compound & space group & case & method & r2SCAN rms vibrational amplitude of Tl per Cartesian direction at 298 K [Å] \\
\hline
TlCu3S2 & P-3m1 & element: Tl & r2SCAN, harmonic & 0.194 \\